First-principles data

SrSn3Se4 (space group Pm, No. 6) was studied in r2SCAN+SOC (remark: The undoped crystal's own electrons and holes change the coefficient by 10 μV/K or more up to 10¹⁸ per cm³ at 900 K, and the second set's often at heavier doping and lower temperature too. Those values hang on the gap, and on giving electrons and holes the same relaxation time. r2SCAN usually makes a gap too narrow. HSE06 gives these bands a gap of 0.83 eV), where its undoped conductivity-to-relaxation-time ratio in the third most conductive principal direction at 300 K equals 8.3e-07 ×10¹⁸ per Ω m s.
P-43n Ag3PO4(100) on I4mm Pb2ZrTiO6(110) [perovskite (100)] was studied in r2SCAN+rVV10 with HSE06 band edges, where its valence band lineup (Ag3PO4 measured from Pb2ZrTiO6) equals -0.28 eV and its conduction band lineup (Ag3PO4 measured from Pb2ZrTiO6) equals -1.62 eV.